First-principles data

Al3Sc (scandium trialuminide) [Pm-3m], Br bound to the Sc vacancy by r2SCAN+rVV10 on rescaled r2SCAN geometries (remark: not checked against measurements) -> log₁₀(N_vac/N_host) for a trapped Br fraction of 0.5 at T = 100 °C -33.1, log₁₀(N_vac/N_host) for a trapped Br fraction of 0.5 at T = 400 °C -18.2, log₁₀(N_vac/N_host) for a trapped Br fraction of 0.5 at T = 800 °C -11.3
OsAl [Pm-3m], Br bound to the Os vacancy by PBEsol on rescaled r2SCAN geometries (remark: not checked against measurements; the small cell strains the interstitial, raising its energy) -> log₁₀(N_vac/N_host) for a trapped Br fraction of 0.5 at T = 100 °C -82.3, log₁₀(N_vac/N_host) for a trapped Br fraction of 0.5 at T = 400 °C -46.1, log₁₀(N_vac/N_host) for a trapped Br fraction of 0.5 at T = 800 °C -29.3
Mo3Si (trimolybdenum silicide) [Pm-3n], Br bound to the Si vacancy by PBEsol on rescaled r2SCAN geometries (remark: not checked against measurements; the small cell strains the interstitial, raising its energy) -> log₁₀(N_vac/N_host) for a trapped Br fraction of 0.5 at T = 100 °C -112.9, log₁₀(N_vac/N_host) for a trapped Br fraction of 0.5 at T = 400 °C -63.0, log₁₀(N_vac/N_host) for a trapped Br fraction of 0.5 at T = 800 °C -39.8
Ti2N (dititanium nitride) [P4_2/mnm], Br bound to the Ti vacancy by r2SCAN+rVV10 on rescaled r2SCAN geometries (remark: not checked against measurements) -> log₁₀(N_vac/N_host) for a trapped Br fraction of 0.5 at T = 100 °C -48.8, log₁₀(N_vac/N_host) for a trapped Br fraction of 0.5 at T = 400 °C -27.1, log₁₀(N_vac/N_host) for a trapped Br fraction of 0.5 at T = 800 °C -17.1